| Crystal | Case | Functional | Length of the reacting Hf–Cl bond in the first reactant [Å] | Mayer bond order in reactant 1 of the Hf–Cl bond involved in the reaction | q_Hirshfeld(Hf) in the first reactant [e] | Separation between the Si and N atoms of the second reactant's reacting bond [Å] | Mayer bond order of the reacting Si-N bond in the second reactant | Reaction-site Si charge in the second reactant from Hirshfeld population analysis [e] |
|---|---|---|---|---|---|---|---|---|
| gas-phase reaction HfCl4 + Si(NH2)(OSiH3)3 → Hf(NH2)Cl3 + SiCl(OSiH3)3 | second reactant: a molecular model of an amino group on oxide; surface modeled: silicon oxynitride | ωB97X-D3(BJ) | 2.31 | 1.17 | 0.66 | 1.70 | 1.31 | 0.58 |